Simulation summary

CeHf7O16 (P1), temperature: 300; Boltzmann equation in PET-OMat, on a structure that the potential relaxed and DFT didn't; relative coherence contribution to the lattice thermal conductivity at 300 K (BTE, machine-learned potential): 15.96 %; MLIP-BTE ratio of four-phonon to total scattering for heat-conducting modes at T = 300 K: 3.6 %; mean free path above which phonons carry half of the heat at 300 K (Boltzmann transport, machine-learned potential): 26.8 nm; κL along a at 300 K (MLIP, BTE): 4.25 W m-1 K-1; lattice contribution to the thermal conductivity along b at 300 K (Boltzmann transport, ML interatomic potential): 4.63 W m-1 K-1; κL along c at 300 K (MLIP-BTE): 4.40 W m-1 K-1
LaAlB₂O₆ (R3̄, rhombohedral), temperature: 300; Boltzmann equation in PET-MAD, on a structure that the potential relaxed and DFT didn't; relative coherence contribution to the lattice thermal conductivity at 300 K (BTE, machine-learned potential): 18.00 %; MLIP-BTE ratio of four-phonon to total scattering for heat-conducting modes at T = 300 K: 12.0 %; mean free path above which phonons carry half of the heat at 300 K (Boltzmann transport, machine-learned potential): 2.9 nm; κL along a at 300 K (MLIP, BTE): 3.27 W m-1 K-1; lattice contribution to the thermal conductivity along b at 300 K (Boltzmann transport, ML interatomic potential): 3.27 W m-1 K-1; κL along c at 300 K (MLIP-BTE): 2.05 W m-1 K-1